DFT results

## alpha-cristobalite SiO2 (101) surface, single silanol coverage 4.9 /nm², reaction O-SiMe2(NMe2)* + NH2 → O-SiMe(NMe2)(CH2)* + NH3 (hydrogen abstraction by a radical; following O-H* + SiMe2(NMe2)2 → O-SiMe2(NMe2)* + HNMe2; the grafted Si is bonded to one O of the surface), 1.63 nm² cell
transition-state theory on r2SCAN+rVV10 results
remark: not checked against measurements; depends on whether the radical takes a hydrogen bond
log10(rate/s⁻¹) per free site from the gas at 1 Torr, 100 °C: 1.6
log10(rate/s⁻¹) per free site from the gas at 1 Torr, 200 °C: 2.0
log10(rate/s⁻¹) per free site from the gas at 1 Torr, 300 °C: 2.3
log10(rate/s⁻¹) per free site from the gas at 1 Torr, 400 °C: 2.5
log10(k/s⁻¹) from the adsorbed state at 100 °C: 8.4
log10(k/s⁻¹) from the adsorbed state at 200 °C: 9.1

## pair of scandium atoms replacing aluminum at the 180-degree domain wall on (10-10) in wurtzite AlN, the zigzag inversion boundary IDB*, charge 0, defect at (0.333, 0.667, 0) and (0.333, -0.333, 0) of the non-polar parent's cell, one defect per 93 Å² of wall, wall moving held flat
HSE06 on r2SCAN+rVV10 geometries results
remark: not checked against measurements
domain-wall step barrier through the defect, easier direction: 2.959 eV
migration barrier for the domain-wall step through the defect, harder direction: 3.149 eV
overall activation energy for the domain wall to cross the defect, easier direction: 3.178 eV
maximum cumulative energy rise as the domain wall passes the defect, harder direction: 3.206 eV
clean-wall barrier for an equal wall area: 3.071 eV